initially bare Al(111), then modified (added O: 1.2 per nm²), recoil ejection of Al from the surface, kick along the outward normal to the Al atom, which has 9 Al-Al and 1 Al-O bonds to the surface and lies 0.76 Å below the highest atom, 0.83 nm² cell at 0 K, one trajectory after a recoil of 5.224 eV by r²SCAN molecular dynamics -> attractive force drawing Al back to the surface after 8.76 fs 1.00 eV/Å, attractive force drawing Al back to the surface after 18.08 fs 0.75 eV/Å, attractive force drawing Al back to the surface after 26.19 fs 1.09 eV/Å, attractive force drawing Al back to the surface after 36.62 fs 1.37 eV/Å, attractive force drawing Al back to the surface after 48.27 fs 1.51 eV/Å, attractive force drawing Al back to the surface after 59.4 fs 1.41 eV/Å